Calculations on diffusion of C along the Cu(111)–TaN(0001) coincidence boundary, with Ta-terminated WC-type TaN (matched at 4:3 surface cells, rotated by 30°, TaN strained by -0.6% and -0.6%) with r²SCAN (remark: this method missed its lab check; an idealized interface; some host atoms leave their sites in the lowest form) yield a segregation energy from its most stable site in bulk Cu (negative if bound) of -2.02 eV.

With r2SCAN with a full core hole, we obtain for an O atom (of a hydroxyl; neighbours Ga at 1.90 Å (which has 4 O), Ga at 2.15 Å (6 O), In at 2.59 Å (5 O); H at 0.986 Å; 0.99 Å from the defect) at interstitial H (charge +1; as a hydroxyl; nearest metals Ga at 2.3 Å, Ga at 2.7 Å, In at 2.7 Å, Ga at 2.8 Å and Ga at 2.9 Å) in a-InGaO (In:Ga = 1:2) (remark: such values missed their lab check; a learned potential made the glass; includes a lasting rearrangement of the glass) a shift of the onset of the O K-edge absorption (relative to the same atom without the defect) of 1.61 eV and a shift of the centroid of the O K-edge absorption (relative to the same atom without the defect) of 1.11 eV.

Calculations on the reaction Br2* → 2 Br* on Mo/Si-terminated tetragonal MoSi2(110) with r2SCAN+rVV10//rev-vdW-DF2 (remark: the same calculation in rev-vdW-DF2 missed its lab check; no saddle, as the path falls straight to the products; a reactant or product has no intact minimum) yield an energy of the proposed path's top relative to the gas-phase reactant of -1.71 eV.

With r2SCAN on r2SCAN+rVV10 geometries, we obtain for the reaction Si-O + HCl → Si-Cl + H-O of one molecule with one Si-O bond in vitreous Hf2Si2O5N2 (at one 1.61 Å bond picked for a low transition state, with the attacked Si bonded to 3 O and 1 N, and the leaving O to 2 Si at an angle of 176° to the bond) (remark: barely checked against measurements; a learned potential made the glass; probably about 0.2 eV too low, to judge by coupled cluster on molecules; the search is unsure in glasses with a metal; includes the molecule's move from another atom, where it may react more easily; the attacked bond doesn't fully break; a higher saddle may lie on the way) an activation barrier (from the molecule's lowest state beside the bond) of 0.79 eV.

Calculations on a surface O atom (bonded to Si, and to Sb of the adsorbate; 0.3 Å below the adsorbate-free surface's top heavy atom; one of 2 alike) beside the adsorbed product of the step O-H* + O-Sb(OEt)2* → (O)2Sb(OEt)* + EtOH (earlier: Sb(OEt)3 binds at O-H and loses OEt as EtOH) on amorphous SiO2 with 4.1 OH per nm² (coverage 0.69 per nm²) with PBEsol ΔSCF on r2SCAN+rVV10 geometries (remark: its lab check passed, but had no case like this; one small patch, and a learned potential made the glass; the surface is metastable, as it has a lower form; the product may have lower forms; less sure, as electrons probably drifted into a level that the hole pulls down) yield a core-level O 1s binding energy (from the vacuum level of the adsorbate-free surface, calibrated to one measured line) of 537.19 eV and a core-level O 1s binding-energy shift (relative to the substrate's own line) of -0.98 eV.

Calculations on a Cl atom (bonded to Nb) of intact adsorbed NbCl5 on clean Ru(0001) (coverage 0.99 per nm²) with r2SCAN ΔSCF on r2SCAN+rVV10 geometries (remark: not checked against measurements) yield an initial-state part of the Cl 2p3/2 shift (relative to Cl bonded to Nb in gaseous NbCl5, a mean over 5 such atoms, after adding the adsorbate-free surface's work function) of -1.42 eV.

Calculations on a carbon interstitial defect in wurtzite BeO [P6_3mc] with HSE (remark: a lower state may be missing; the host's gap may be too narrow; this method missed its lab check) yield a transition level above valence band (+4/+2) of 1.88 eV, a transition level below conduction band (+4/+2) of 7.68 eV, a transition level above valence band (+2/+1) of 3.41 eV, a transition level below conduction band (+2/+1) of 6.16 eV, a transition level above valence band (-1/-2) of 6.50 eV and a transition level below conduction band (-1/-2) of 3.07 eV.

With harmonic transition-state theory on rev-vdW-DF2, we obtain for the reaction CH3CH2I* → CH2CH2I* + H* on Ir(111) precovered with 2.9 CH2CHCH2 per nm² (1.03 nm² cell) (remark: this method missed its lab check on clean surfaces' barriers; the layer rearranges into a higher form than its reference, and a lower one may exist; further bonds break past the saddle) a log10 of the forward rate constant in s⁻¹ (200 °C) of 10.6, a log10 of the forward rate constant in s⁻¹ (300 °C) of 11.0, a log10 of the forward rate constant in s⁻¹ (400 °C) of 11.3 and a log10 of the backward rate constant in s⁻¹ (300 °C, per site at unit coverages) of 11.5.

Calculations on a free-standing 1.19 nm diameter [0001] nanowire of Ni2Al3 [P-3m1] (40 atoms per repeat, as Al24Ni16, 300 K, current along the wire, by projection on atomic spheres) with r²SCAN yield a share of the ballistic conductance (on the undercoordinated atoms) of 67.0 %.

With DD-PBE0, we obtain for a substitutional fluorine impurity (F_O) in amorphous In-Ga-Zn-O of composition In:Ga:Zn = 3:1:1 (at an O site originally bonded to In at 2.10 Å, In at 2.18 Å, In at 2.23 Å, In at 2.40 Å, Fermi level at the conduction band minimum, against ½F2 and ½O2) (remark: a learned potential made the glass; not checked against measurements; one site in one model; includes a lasting rearrangement of the glass) a formation energy (charge +1) of -0.76 eV.

With HSE06-D3//r2SCAN+rVV10, we obtain for atomic N on fluorinated rutile-type GeO2(110) bearing 5.6 atop and 5.6 bridge-bonded F per nm² (coverage 0.93 per nm², reacted: NF (with F from the surface, on Ge)) (remark: not checked against measurements; depends on the slab's thickness; other products may be lower) a reactive adsorption energy from the gas (negative if exothermic) of -0.41 eV.

Calculations on Br at the Σ5 (310)[001] symmetric tilt grain boundary in fcc Cu (one solute atom per 0.81 nm²) with r²SCAN (remark: not checked against measurements) yield a free-surface segregation energy from a substitutional site in bulk Cu (negative if bound) (solute left where the cleavage finds it) of -4.44 eV.

With r²SCAN, we obtain for Ta-doped Zn2SnO4 (P4122), 6.25% Ta_Zn, 1.5×10²¹ cm⁻³ (periodic array of neutral dopants, site beside 6 O, at the undoped r2SCAN lattice, site symmetry 1) (remark: not checked against measurements) a mean linear lattice strain if the cell were freed of 0.558 %, a lattice strain along c if the cell were freed of 1.228 %, a lattice strain perpendicular to c if the cell were freed of 0.224 %, a linear lattice strain per dopant density of 3.62 Å³ and a calculated change in the band gap from the dopants' lattice strain alone of -0.090 eV.

With HSE, we obtain for the calcium-lithium pair (Ca_{Ga}–Li_{Ga}) in β-Ga2O3 [C2/m] (in its lowest form at each charge) (remark: not checked against measurements) a lowest principal value of the elastic dipole (positive if it expands the crystal) (charge -1, Fermi level at the valence band top) of 2.6 eV, a middle principal value of the elastic dipole (positive if it expands the crystal) (charge -1, Fermi level at the valence band top) of 17.2 eV and a highest principal value of the elastic dipole (positive if it expands the crystal) (charge -1, Fermi level at the valence band top) of 18.7 eV.

Calculations on an O atom (bonded to 2 In, 1 Ga and 1 Zn; 2.94 Å from the defect) at interstitial H (charge -1; as a hydroxyl; nearest metals Zn at 2.2 Å, Zn at 2.4 Å, Zn at 2.5 Å, In at 3.0 Å and In at 3.1 Å) in a-In–Ga–Zn–O with cation ratio In:Ga:Zn = 3:2:1 with r²SCAN (remark: not checked against measurements; a learned potential made the glass; the structure isn't a minimum in HSE06; it may ionize in a larger cell; metals trap two of the electrons, and in HSE06 such forms are almost never as stable as charge +1; without the cell's charged background, about 0.2 eV higher per unit of positive charge; with the core hole its sign may differ) yield an initial-state O 1s binding-energy shift (relative to its element's mean in the defect-free film) of 0.18 eV and an initial-state O 1s binding-energy shift (relative to the same atom without the defect) of 0.16 eV.

With HSE06 on r2SCAN geometries, we obtain for a Zn atom (with a share of the trapped electrons; neighbours O at 1.87 and 2.00 Å; nearest metal Zn at 2.35 Å; 1.99 Å from the defect) at an O vacancy holding one H (charge -1; as H on metal; the missing O was bonded to 1 In and 3 Zn; nearest metals Zn at 1.9 Å, Zn at 2.0 Å, Zn at 2.1 Å, In at 2.6 Å and Zn at 3.1 Å) in a-InZnO (In:Zn = 1:5) (remark: such values missed their lab check; a learned potential made the glass; metals trap two of the electrons, and in HSE06 such forms are almost never as stable as charge +1) a quadrupole coupling C_Q of ⁶⁷Zn of 42.9 MHz and a field-gradient asymmetry η of 0.84.

With r2SCAN with HSE06 band edges, we obtain for iron replacing magnesium in ordered Mg0.25Zn0.75Se [P-43m] (an ordered alloy, with the pure elements as reservoirs) (remark: not checked against measurements) a formation energy with Fermi level in mid gap of 2.36 eV and a most stable charge with Fermi level in mid gap of 0.00 e.

With r2SCAN+rVV10, we obtain for a shorted capacitor of polar (Pca21) Hf0.5Zr0.5O2 (001) between W(111) electrodes (8 cation planes thick, ordered alloy, bcc W strained to fit the film, abrupt single-domain model, polarization counted from cubic fluorite) (remark: this method missed its lab check; the electrode is strained by up to 6.7%; includes any change in the interface's bonding) a change in the electron barrier on polarization switching (pointing away from the electrode minus toward it) of -0.91 eV and an effective screening length of -0.062 Å.

With HSE06 + one-dimensional multiphonon theory, we obtain for nitrogen replacing oxygen in polar orthorhombic HfO2 [Pca2_1] (on the O site with 4 Hf neighbours at a mean 2.18 Å, net spin 1 μB at charge 0 and 0 μB at charge -1, in a metastable form at charge 0) (remark: from an extrapolated curve; near or past the s-wave limit, so it only shows fast capture; depends on where the coupling is taken; such values missed their lab check badly, and real capture can be far faster) a direct multiphonon capture cross-section at 300 K (hole capture at charge -1) of 2.7e-14 cm², a direct multiphonon capture cross-section at 150 K (hole capture at charge -1) of 3.7e-14 cm², a direct multiphonon capture cross-section at 450 K (hole capture at charge -1) of 2.3e-14 cm², a direct multiphonon capture coefficient at 300 K (hole capture at charge -1) of 1.7e-07 cm³/s and an activation energy of the capture cross-section near 300 K (hole capture at charge -1) of -0.01 eV.

With ωB97M(2) with measured sublimation enthalpies, we obtain for the reaction Ni(iPr-dad)2(g) + 38 O3(g) → Ni(s) + 12 CO2(g) + 4 HCN(g) + 38 O2(g) + 14 H2O(g) (iPr-dad: 1,4-diisopropyl-1,4-diazabutadiene) (remark: the same calculation in ωB97M-V missed its lab check) a reaction enthalpy at 298 K of -147.15 eV.

Calculations on an O atom (bonded to 1 Ga and 3 Zn; 3.10 Å from the defect) at an O vacancy (charge +2; the missing O was bonded to 2 Ga and 1 Zn; nearest metals Zn at 2.6 Å, Ga at 2.9 Å, Ga at 3.0 Å, Zn at 3.1 Å and Zn at 3.2 Å) in a-In–Ga–Zn–O with cation ratio In:Ga:Zn = 1:1:2 with LAK on r2SCAN geometries (remark: such values missed their lab check; a learned potential made the glass; includes a lasting rearrangement of the glass; the sign means little, as η is near 1) yield a quadrupole coupling C_Q of ¹⁷O of 3.02 MHz.

Calculations on selenium replacing carbon in 4H-SiC [P6_3mc] (4H polytype, charge +2, on the C site with 4 Si at 1.89 Å, atom: C with 4 Si at 1.84 to 1.90 Å, 3.2 Å from the defect) with PBEsol ΔSCF on r2SCAN geometries (remark: such values missed their lab check) yield a core-level C 1s binding-energy shift (relative to the same site in the perfect crystal) of 0.88 eV and a core-level C 1s binding-energy shift (relative to the mean over C's sites in the perfect crystal) of 0.86 eV.

Calculations on gaseous SbO2Cl (name: chlorodioxoantimony) with G0W0@ωB97X-D3(BJ)//ωB97X-D3(BJ) (remark: not checked against measurements) yield a binding energy of occupied level 8 (counted from the highest, with levels of like energy grouped) of 26.5 eV, a binding energy of occupied level 9 (counted from the highest, with levels of like energy grouped) of 28.9 eV and a binding energy of occupied level 10 (counted from the highest, with levels of like energy grouped) of 29.6 eV.

Calculations on technetium replacing aluminum in AlN (net spin 2 μB at charge +2 and 1 μB at charge +1) with DD-r2SCAN (remark: such values missed their lab check) yield a relaxation energy (charge +2, from the geometry of charge +1) of 0.73 eV, a Huang Rhys factor (charge +2, from the geometry of charge +1) of 14, an effective phonon energy (charge +2, along the +2/+1 configuration coordinate) of 44 meV, a relaxation energy (charge +1, from the geometry of charge +2) of 0.73 eV, a Huang Rhys factor (charge +1, from the geometry of charge +2) of 14 and an effective phonon energy (charge +1, along the +2/+1 configuration coordinate) of 43 meV.